{"compound": "Al5CuPd4", "space_group": "P4/mmm", "method": "r2SCAN", "remark": "metallic, and in good metals electrons carry most of the heat", "bulk over shear modulus": 2.69, "longitudinal sound speed [km/s]": 5.75, "transverse sound speed [km/s]": 2.86, "mean sound speed [km/s]": 3.21, "Debye temperature [K]": 397, "minimum lattice thermal conductivity [W/(m K)]": 1.1}
{"compound": "Cl3Cu3H6O6Y", "space_group": "P-3m1", "method": "r²SCAN+U", "formation energy [eV/atom]": -1.40}
{"compound": "IrO4Pd", "space_group": "I4_1md", "method": "r2SCAN", "log moment slope with log volume": 3.02, "hydrostatic bulk modulus [GPa]": 236}
{"compound": "AsAuSb2", "space_group": "R-3m", "method": "HSE06", "calculated band gap with spin-orbit coupling [eV]": 0.00}